Computed values

1. TiNb2Si6 [#21]: DFT-PBEsol average DOS within approximately ±0.4 eV of the Fermi level 0.288 states/eV per atom, modulus of rigidity (Hill average) 142.5 GPa, VRH-averaged elastic modulus E 336.9 GPa, highest zone-center phonon frequency of the computed cell 407.2 cm⁻¹, isotropic Poisson ratio (VRH) 0.182, longitudinal sound speed in the polycrystalline material 8.376 km/s
2. Ba2Pt3ZnSi4 [#115], neutral B interstitial (B_{i}), 30-atom cell: GAM average DOS within approximately ±0.4 eV of the Fermi level 0.421 states/eV per atom
3. ScCr2W3 [#8]: DFT-PBEsol average DOS within approximately ±0.4 eV of the Fermi level 0.786 states/eV per atom, mixing energy relative to ScCr5 and ScW5 in the C2/m structure 6.470 meV per atom
4. YPt5As [P4/mmm]: r2SCAN+D3(BJ)+SOC average DOS within approximately ±0.4 eV of the Fermi level 0.257 states/eV per atom
5. Sc2CoSi2 [#12], Bi at the Si position (BiSi) (next to 1 Co, 7 Sc and 1 Si), 25% Bi: mBEEF average DOS within approximately ±0.4 eV of the Fermi level 0.598 states/eV per atom
6. Pt2Cu5Zn [Pbam], Mn substituting for Cu (site 3 of 3), 1 in 20: vdW-DF2 average DOS within approximately ±0.4 eV of the Fermi level 0.243 states/eV per atom, spin polarisation in the vicinity of the Fermi level -7.84 %, total spin moment ms of the cell 4.334 μB, highest spin magnetic moment among all atomic sites 3.655 μB
7. Ti3PtO [I4/mcm]: DFT-r2SCAN average DOS within approximately ±0.4 eV of the Fermi level 0.898 states/eV per atom
8. TiCu3Te3Se [#160], P at the Te position (PTe), 1 in 12: DFT-r2SCAN average DOS within approximately ±0.4 eV of the Fermi level 0.625 states/eV per atom
9. InNiSn [#216]: DFT (LDA) average DOS within approximately ±0.4 eV of the Fermi level 0.361 states/eV per atom
10. Ca2Ni3As4 [#99], P at the As position (PAs) (5-fold site), 1 in 16: DFT-r2SCAN average DOS within approximately ±0.4 eV of the Fermi level 0.516 states/eV per atom
11. TiCuAl5 [#160], Sn at the Al position (SnAl) (site 4 of 5), 1 in 20: DFT-r2SCAN average DOS within approximately ±0.4 eV of the Fermi level 0.558 states/eV per atom
12. La2BiS [#166]: DFT-PBEsol average DOS within approximately ±0.4 eV of the Fermi level 0.463 states/eV per atom
13. LaPdAg2In4 [#166], neutral Pd-site vacancy (VPd), 32-atom cell: DFT-HSE06 average DOS within approximately ±0.4 eV of the Fermi level 0.359 states/eV per atom
14. TiW2AlC2 [P63/mmc], Ga substituting for Al, 1 in 8: DFT-PBEsol average DOS within approximately ±0.4 eV of the Fermi level 0.413 states/eV per atom
15. TiSi [Cmmm], neutral Ti vacancy, 32-atom cell: WC average DOS within approximately ±0.4 eV of the Fermi level 0.643 states/eV per atom
16. Ge3Si4C3 [#8], neutral Si-site vacancy (VSi) (next to 3 Ge and 1 Si), 30-atom cell: DFT-r2SCAN average DOS within approximately ±0.4 eV of the Fermi level 0.151 states/eV per atom